Calculated properties

| crystal | symmetry | method | result |
|---|---|---|---|
| CrSeS | R3m | r²SCAN+rVV10 | V_zz(S) -2.24 ×10²¹ V/m²; EFG asymmetry (S) 0.00; magnitude of C_Q(S) 3.75 MHz; highest NQR transition frequency for S 1.88 MHz |
| SbSiSe3 | R-3 | r²SCAN+rVV10 | V_zz(Sb) 3.77 ×10²¹ V/m²; EFG asymmetry (Sb) 0.00; magnitude of C_Q(Sb) 49.6 MHz; highest NQR transition frequency for Sb 14.9 MHz; V_zz(Si) -3.27 ×10²¹ V/m²; EFG asymmetry (Si) 0.00 |
| Sr2AlSn | P21/m | DFT (r2SCAN) | V_zz(Al) 0.74 ×10²¹ V/m²; EFG asymmetry (Al) 0.61; magnitude of C_Q(Al) 2.63 MHz; highest NQR transition frequency for Al 0.742 MHz; V_zz(Sn) 2.43 ×10²¹ V/m²; EFG asymmetry (Sn) 0.65 |
| Sc3Cu | Pnma | DFT (r2SCAN) | V_zz(Cu) 1.96 ×10²¹ V/m²; EFG asymmetry (Cu) 0.41; magnitude of C_Q(Cu) 10.4 MHz; highest NQR transition frequency for Cu 5.37 MHz |
| LiTl2CrBr6 | P2_1/c | r²SCAN+U+rVV10 | V_zz(Cr) -0.085 ×10²¹ V/m²; EFG asymmetry (Cr) 0.32; magnitude of C_Q(Cr) 0.308 MHz; highest NQR transition frequency for Cr 0.156 MHz |
| Cd4ZnSe5 | R3m | r²SCAN+rVV10 | V_zz(Zn) -1.04 ×10²¹ V/m²; EFG asymmetry (Zn) 0.00; magnitude of C_Q(Zn) 3.07 MHz; highest NQR transition frequency for Zn 0.921 MHz |
| Cs2Sn(PO4)2 | P-3 | DFT (r2SCAN) | V_zz(P) -2.57 ×10²¹ V/m²; EFG asymmetry (P) 0.00 |
| LiErW2O8 | P2/c | DFT (r2SCAN) | V_zz(Li) 0.10 ×10²¹ V/m²; EFG asymmetry (Li) 0.75; magnitude of C_Q(Li) 0.097 MHz; highest NQR transition frequency for Li 0.053 MHz; V_zz(W) 23.7 ×10²¹ V/m²; EFG asymmetry (W) 0.96 |
| V2Te2O7F2 | P-1 | r²SCAN+U+rVV10 | V_zz(F) 5.26 ×10²¹ V/m²; EFG asymmetry (F) 0.76 |
| NaAgCrCl6 | C2 | r²SCAN+U | V_zz(Na) -0.187 ×10²¹ V/m²; EFG asymmetry (Na) 0.05; magnitude of C_Q(Na) 0.469 MHz; highest NQR transition frequency for Na 0.235 MHz; V_zz(Ag) -12.4 ×10²¹ V/m²; EFG asymmetry (Ag) 0.14 |
| Ag3Sn3Se8 | R-3m | r²SCAN+rVV10 | V_zz(Sn) 5.37 ×10²¹ V/m²; EFG asymmetry (Sn) 0.29 |
| Hf3Zr3MnSn2 | P-62m | DFT (r2SCAN) | V_zz(Hf) 14.6 ×10²¹ V/m²; EFG asymmetry (Hf) 0.04; magnitude of C_Q(Hf) 1188 MHz; highest NQR transition frequency for Hf 255 MHz; V_zz(Zr) -1.90 ×10²¹ V/m²; EFG asymmetry (Zr) 0.72 |